Compound & Case & Method & Remark & Net spin on the atom (in its Voronoi cell) [electrons] \\
\hline
diamond cubic Si & Sc_i, charge +2, spin 1/2, about C3v symmetry, nucleus: Sc with 10 Si at 2.49 to 2.83 Å, part of the defect and with the most spin & PBEsol on HSE06 geometries & - & 0.214 \\
4H-SiC & F_i–O_i, 4H polytype, charge 0, spin 1/2, about Cs symmetry, nucleus: Si with 1 O at 1.76 Å and 4 C at 1.83 to 2.22 Å, 2.22 Å from the atom with the most spin & PBEsol on HSE06 geometries & this charge is never the stable one & 0.029 \\
monoclinic HfO2 & Mo_Hf, charge 0, spin 1, about C1 symmetry, nucleus: Hf with 7 O at 2.04 to 2.25 Å, 3.41 Å from the atom with the most spin & DD-PBE0 on HSE06 geometries & - & 0.004 \\